## In<sub>3</sub>P<sub>2</sub>As [#164], ε = +1% along [0001], all other strain components zero
DFT-r2SCAN results
density of states within about 0.2 eV of the Fermi level: 0.454 states/eV per atom
Drude plasma energy (mean over directions): 5.720 eV
Drude plasma energy (in the basal plane): 5.827 eV
Drude plasma energy (along c): 5.501 eV
resistivity times mean free path, ρλ (mean over directions): 12.20 10⁻¹⁶ Ω m²
resistivity times mean free path, ρλ (in the basal plane): 11.91 10⁻¹⁶ Ω m²

## PtZnGa [#189]
DFT (LDA) results
density of states within about 0.2 eV of the Fermi level: 0.243 states/eV per atom

## CaTl<sub>2</sub>Br<sub>4</sub> [#12]
DFT-PBEsol results
electron effective mass: 0.51 electron masses

## In4GaAs4Sb [R3m], on the lattice of In4GaP4Sb
DFT-r2SCAN results
lowest optical phonon at the zone centre (negative if imaginary): 22.71 cm⁻¹

## Ti2WIn [P4/mmm]
optB86b-vdW results
calculated band gap: 0.00 eV

## Ca3Sc4O9 [R3]
DFT-r2SCAN results
formation energy: -3.56 eV per atom

## Al2InGa2As5 [Cm], -1.2% biaxial strain in the (010) plane
DFT-HSE06 results
lowest optical phonon at the zone centre (negative if imaginary): 57.59 cm⁻¹

## Mg<sub>2</sub>C [#225], biaxial ε<sub>∥</sub> = +1.5%, (110) plane
DFT (LDA) results
energy relative to the unstrained cell: 4.161 meV/atom
mean in-plane stress, positive in tension: 3.368 GPa